Computed values

When Ca2LaIr2 (Immm, orthorhombic) is calculated with r2SCAN, the quadrupole coupling size (La) is 33.6 MHz, the highest NQR line (La) is 6.89 MHz, the field gradient Vzz (Ir) is 19.3 ×10²¹ V/m², the field gradient's asymmetry (Ir) is 0.49, the quadrupole coupling size (Ir) is 381 MHz and the highest NQR line (Ir) is 198 MHz.
We ran r²SCAN with HSE06 band edges on an interstitial titanium atom (Ti_i) in polar orthorhombic zirconium(IV) oxide (Δμ at the growth limit of lowest defect ΔHf) (remark: further charges may be stable) and found that its formation energy with Fermi level at valence band top (charge +1) is -0.52 eV.